Calculated properties

CoPt4 (I4/m), (110) surface, 12.9 Å film; HSE; net magnetization 0.82 μB per atom
KCoCl3 (P63/mmc); HSE; net magnetization 0.60 μB per atom
Mn2FeB2(101) slab (P4/mbm, #127), 7.7 Å film; HISS; net magnetization 1.73 μB per atom
V3PO7 (R3m); HSE; net magnetization 0.55 μB per atom
Hf2Co6B, slab cut parallel to the (111) plane, about 9 Å thick (on the ordered crystal's own axes), with Ni for the outermost Co; HSE; net magnetization 0.23 μB per atom
Sc2TiMnSi2(001) slab (P-4m2, #115), 7.0 Å film; PBEsol+SOC; net magnetization 0.20 μB per atom
Rh4Ni5, (100) film, about 8 Å thick ({110} on the underlying cubic axes); HSE; net magnetization 1.07 μB per atom
V2CoNi2Si4 (P3m1, #156); BLYP; net magnetization 0.15 μB per atom